DFT results

| Formula | Symmetry | Case | Functional | Remark | Result |
|---|---|---|---|---|---|
| hydroxylated monoclinic HfO2(-111), with 2.3 terminal OH and 2.3 bridging OH per nm² | - | C atom (in C16H41HfN4; bonded to 3 H and C; one of 8 alike) of reacted Hf(NEt2)4 (turned into C16H41HfN4 (with H from the slab, on O)), coverage 0.57 per nm² | r²SCAN ΔSCF on r²SCAN+rVV10 geometries | not checked against measurements; other products may be lower | core-level C 1s binding-energy shift (relative to C bonded to 3 H and C in gaseous Hf(NEt2)4) -0.62 eV; initial-state part of the C 1s shift (relative to C bonded to 3 H and C in gaseous Hf(NEt2)4) 0.44 eV; final-state (screening) part of the C 1s shift (relative to C bonded to 3 H and C in gaseous Hf(NEt2)4) -1.06 eV |
| non-crystalline SiO2 carrying 4.1 OH per nm² of surface | - | C atom (in C5H13O2Si; bonded to 3 H and O; one of 2 alike) of the adsorbed product of the step O-H* + Si(nPr)(OMe)3 → O-Si(nPr)(OMe)2* + MeOH, θ = 0.69 nm⁻² | PBEsol ΔSCF on r²SCAN+rVV10 geometries | not checked against measurements; one small patch, and a learned potential made the glass; the surface is metastable, as it has a lower form; the product may have lower forms | core-level C 1s binding-energy shift (relative to C bonded to 3 H and O in gaseous Si(nPr)(OMe)3, a mean over 3 such atoms) 0.32 eV |
| clean β-Ga2O3(010) slab | - | C atom (in C4F5; bonded to 2 F and C, and to Ga of the surface) of reacted hexafluorobutadiene (split into F (on Ga) and C4F5 (on Ga and O)), θ = 0.73 nm⁻² | r²SCAN ΔSCF on r²SCAN+rVV10 geometries | not checked against measurements; the surface is metastable, as it has a lower form; other products may be lower | C 1s binding energy minus that of C bonded to 2 F and C in gaseous C4F6 -2.23 eV; ΔBE_initial-state(C 1s) vs. C bonded to 2 F and C in C4F6(g) -0.75 eV; final-state contribution to the C 1s core-level shift relative to C bonded to 2 F and C in gas-phase C4F6 -1.48 eV |
| non-crystalline Al2O3 carrying 7.2 OH per nm² of surface | - | C atom (in C12H31MoN4; bonded to 3 H and N; C-N 1.47 Å) of reacted Mo(NtBu)2(NMe2)2 (turned into C12H31MoN4 (with H from the slab, on O)), θ = 0.45 nm⁻² | PBEsol ΔSCF on r²SCAN+rVV10 geometries | not checked against measurements; one small patch, and a learned potential made the glass; the surface is metastable, as it has a lower form; other products may be lower | ΔEB(C 1s) vs. C bonded to 3 H and N in gas-phase Mo(NtBu)2(NMe2)2 0.69 eV |
| non-crystalline InGaZnO4 carrying 6.9 OH per nm² of surface | - | C atom (in C12H33HfN4; bonded to 3 H and N; one of 4 alike) of reacted Hf(NEtMe)4 (turned into C12H33HfN4 (with H from the slab, on Ga and O)), θ = 0.43 nm⁻² | r²SCAN ΔSCF on r²SCAN+rVV10 geometries | not checked against measurements; one small patch, and a learned potential made the glass; the surface is metastable, as it has a lower form; other products may be lower | C 1s core-level shift (CLS) vs. C bonded to 3 H and N in gas-phase TEMAH, averaged over 4 such atoms -0.72 eV; initial-state C 1s binding energy shift vs. C bonded to 3 H and N in gas-phase Hf(NEtMe)4, mean of 4 such atoms 0.12 eV; C 1s CLS final-state contribution (ref. C bonded to 3 H and N, gaseous Hf(NEtMe)4, mean over 4 such atoms) -0.84 eV |
| bare Cu(111) slab | - | C atom (in C6H16NSi; bonded to 3 H and C; one of 4 alike) of reacted SiH3(NiPr2) (split into C6H16NSi (on Cu) and H (on Cu)), θ = 1.14 nm⁻² | RPBE ΔSCF on r²SCAN+rVV10 geometries | not checked against measurements; other products may be lower; the hole is probably overscreened in this small cell; a charge-transfer final state, so the main line may lie higher | C 1s CLS (reference: C bonded to 3 H and C in SiH3(NiPr2) gas, adsorbate-free surface WF added) -0.30 eV |
| bare β-Si3N4(0001) | - | C atom (bonded to 3 H and C; C-C 1.53 Å) of intact adsorbed GaEt3, coverage 0.67 per nm² | HSE06 ΔSCF on r²SCAN+rVV10 geometries | not checked against measurements; the surface is metastable, as it has a lower form; partly dissociated, with a bond stretched by over 18%; at best metastable, as a reacted form is lower | C 1s binding energy shift relative to C bonded to 3 H and C in gas-phase GaEt3 0.37 eV |
| 4H-silicon carbide | P63mc | Si on the C site next to an O interstitial, 4H polytype, charge -2, on the C site with 4 Si at 1.88 to 1.90 Å, atom: C with 4 Si at 1.80 to 1.95 Å and 1 O at 2.33 Å, 2.3 Å from the defect | PBEsol ΔSCF on r²SCAN geometries | such values missed their lab check | C 1s core-level shift relative to the same site in the perfect crystal -1.43 eV; C 1s core-level shift with respect to the site-averaged pristine bulk value -1.41 eV |
| amorphous Ta2O5 with 4.7 OH per nm² | - | C atom (bonded to 2 O and C) of intact adsorbed acetic acid, coverage 0.79 per nm² | PBEsol ΔSCF on r²SCAN+rVV10 geometries | not checked against measurements; one small patch, and a learned potential made the glass; the surface is metastable, as it has a lower form; at best metastable, as a reacted form is lower; less sure, as electrons probably drifted into a level that the hole pulls down | C 1s binding energy minus that of C bonded to 2 O and C in gaseous AcOH -1.18 eV |
| (100)-oriented Si0.5Ge0.5 with a bare surface (tilted dimers, p(2×2) superstructure) | - | C atom (in C9H17HfN2; bonded to H, 2 C and Hf; one of 5 alike) of reacted HfCp(NMe2)3 (split into C9H17HfN2 (on Ge) and C2H6N (on Si)), θ = 0.82 nm⁻² | r²SCAN ΔSCF on r²SCAN+rVV10 geometries | not checked against measurements; one random arrangement of the alloy; other products may be lower | C 1s core-level shift with respect to C bound to H, 2 C and Hf in gas-phase CpHf(NMe2)3 -0.12 eV; initial-state part of the C 1s shift (relative to C bonded to H, 2 C and Hf in gaseous HfCp(NMe2)3) 1.38 eV; C 1s CLS, final-state (screening) term, relative to C bonded to H, 2 C and Hf in gaseous HfCp(NMe2)3 -1.50 eV |
| hydroxylated anatase TiO2(001), with 4.7 terminal OH per nm² | - | C atom (in C2H3O2; bonded to 2 O and C) of the adsorbed product of the step OH* + AcOH → OAc* + H2O, coverage 0.78 per nm² | r²SCAN ΔSCF on r²SCAN+rVV10 geometries | not checked against measurements; the real surface's full reconstruction is left out; the product may have lower forms; less sure, as electrons probably drifted into a level that the hole pulls down | C 1s binding energy minus that of C bonded to 2 O and C in gaseous AcOH -0.94 eV; final-state contribution to the C 1s core-level shift relative to C bonded to 2 O and C in gas-phase AcOH -1.94 eV |
| bare Ir(111) slab | - | C atom (in CO; bonded to O, and to Ir of the surface) of the adsorbed product of the step Ni(CO)4 → Ni(CO)3* + CO*, θ = 0.98 nm⁻² | PBEsol ΔSCF on r²SCAN+rVV10 geometries | not checked against measurements; the product may have lower forms | C 1s CLS with the bare substrate's work function added, vs. gaseous Ni(CO)4 (C site bonded to O and Ni) -2.24 eV |
| bare Ru(0001) | - | C atom (bonded to H, N and 2 C; C-N 1.48 Å, C-C 1.52 to 1.53 Å) of intact adsorbed SiH3(NiPr2), coverage 0.99 per nm² | PBEsol ΔSCF on r²SCAN+rVV10 geometries | not checked against measurements; at best metastable, as a reacted form is lower | core-level C 1s binding-energy shift (relative to C bonded to H, N and 2 C in gaseous SiH3(NiPr2), 1.47, 1.53 and 1.53 Å from its heavy neighbours, after adding the adsorbate-free surface's work function) -0.95 eV |
| bare W(110) slab | - | C atom (bonded to H and 2 C, and to 2 W of the surface) of intact adsorbed benzaldehyde, θ = 0.88 nm⁻² | r²SCAN ΔSCF on r²SCAN+rVV10 geometries | not checked against measurements | core-level C 1s binding-energy shift (relative to C bonded to H and 2 C in gaseous benzaldehyde, 1.39 and 1.39 Å from its heavy neighbours, after adding the adsorbate-free surface's work function) -1.24 eV; initial-state part of the C 1s shift (relative to C bonded to H and 2 C in gaseous benzaldehyde, 1.39 and 1.39 Å from its heavy neighbours, after adding the adsorbate-free surface's work function) 1.65 eV; final-state (screening) part of the C 1s shift (relative to C bonded to H and 2 C in gaseous benzaldehyde, 1.39 and 1.39 Å from its heavy neighbours, after adding the adsorbate-free surface's work function) -2.89 eV |
| bare InP(110) | - | C atom (bonded to H and 2 C; one of 3 alike) of intact adsorbed pyridine, coverage 0.68 per nm² | r²SCAN ΔSCF on r²SCAN+rVV10 geometries | not checked against measurements; less sure, as electrons probably drifted into a level that the hole pulls down | ΔEB(C 1s) vs. C bonded to H and 2 C in pyridine gas, averaged over 3 such atoms -0.43 eV; final-state (screening) part of the C 1s shift (relative to C bonded to H and 2 C in gaseous pyridine, a mean over 3 such atoms) -1.67 eV |
| nitrided SiO2 film on the polar 4H-SiC surfaces | - | C atom (bonded to 4 Si at 1.88 to 1.98 Å; 2.3 Å from the defect's centre; 1.2 Å into the 4H-SiC from the interface at the Si face (0001) of 4H-SiC) at interstitial H (charge -1; 2.5 Å into the 4H-SiC from the interface at the Si face (0001) of 4H-SiC) in a stack | r²SCAN ΔSCF on HSE06 geometries | atoms' shifts narrowly missed their lab check; one small model of the interface | C 1s core-level shift (CLS) referenced to the average binding energy inside the 4H-SiC with the defect absent -0.36 eV |
| H-terminated Si(100)-(2×1) (one H per dimer atom) | - | C atom (in C13H17HfO; bonded to 3 H and C; 3.8 Å above the adsorbate-free surface's top heavy atom) of the adsorbed product of the step Si-H* + Hf(MeCp)2Me(OMe) → Si-Hf(MeCp)2(OMe)* + CH4, θ = 0.85 nm⁻² | PBEsol ΔSCF on r²SCAN+rVV10 geometries | not checked against measurements; the product may have lower forms | core-level C 1s binding-energy shift (relative to C bonded to 3 H and C in gaseous Hf(MeCp)2Me(OMe)) -0.40 eV |
| bare NiSi(010), in the setting Pnma, whose b is the shortest axis | - | C atom (bonded to 2 H and O, and to Si of the surface) of intact adsorbed HCHO, coverage 0.89 per nm² | PBEsol ΔSCF on r²SCAN+rVV10 geometries | not checked against measurements; the thin slab distorts; the surface is metastable, as it has a lower form | C 1s CLS (reference: C bonded to 2 H and O in HCHO gas, WF of the adsorbate-free surface added) -4.74 eV |
| bare Ta(110) slab | - | C atom (in C6H18N3Si; bonded to 3 H and N; 5.1 Å above the adsorbate-free surface's top heavy atom; one of 5 alike) of reacted SiH(NMe2)3 (split into C6H18N3Si (on Ta) and H (on Ta)), θ = 0.81 nm⁻² | r²SCAN ΔSCF on r²SCAN+rVV10 geometries | not checked against measurements; other products may be lower; the hole is probably overscreened in this small cell; a charge-transfer final state, so the main line may lie higher | chemical shift ΔEb of the C 1s core level, vacuum-referenced by adding the adsorbate-free surface's work function, relative to C bound to 3 H and N in an isolated HSi(NMe2)3 molecule 0.03 eV; final-state (screening) part of the C 1s shift (relative to C bonded to 3 H and N in gaseous SiH(NMe2)3, after adding the adsorbate-free surface's work function) -1.61 eV |
| bare Pt(111) | - | C atom (in C2H5; bonded to 3 H and C; one of 2 alike) of reacted AlEt3 (split into C2H5Al (on Pt) and 2 × C2H5 (on Pt)), coverage 0.94 per nm² | RPBE ΔSCF on r²SCAN+rVV10 geometries | not checked against measurements; other products may be lower | core-level C 1s binding-energy shift (relative to C bonded to 3 H and C in gaseous AlEt3, after adding the adsorbate-free surface's work function) -1.07 eV |
| bare monoclinic-phase ZrO2 (-111) substrate | - | C atom (bonded to 3 H and Si; one of 3 alike) of intact adsorbed SiHMe3, θ = 0.75 nm⁻² | r²SCAN ΔSCF on r²SCAN+rVV10 geometries | not checked against measurements; at best metastable, as a reacted form is lower | core-level C 1s binding-energy shift (relative to C bonded to 3 H and Si in gaseous SiHMe3) -0.24 eV; initial-state part of the C 1s shift (relative to C bonded to 3 H and Si in gaseous SiHMe3) 0.78 eV; final-state (screening) part of the C 1s shift (relative to C bonded to 3 H and Si in gaseous SiHMe3) -1.02 eV |
| hydroxylated hexagonal La2O3(0001), with 10.0 OH per nm² | - | C atom (in C2H5Al; bonded to 3 H and C) of the adsorbed product of the step O-H* + O-AlEt2* → (O)2AlEt* + C2H6 (earlier: AlEt3 monomer binds at O-H and loses Et as C2H6), coverage 0.83 per nm² | r²SCAN ΔSCF on r²SCAN+rVV10 geometries | not checked against measurements; one of several forms of this termination; the surface is metastable, as it has a lower form; the product may have lower forms; a little less sure, as it converged slowly | carbon 1s core-electron binding energy shift (ΔCEBE) relative to the C site bonded to 3 H and one C in gaseous Al(C2H5)3 -1.73 eV; screening-induced part of the C 1s core-level shift relative to the C bonded to 3 H and C in free Al(C2H5)3 molecules -0.92 eV |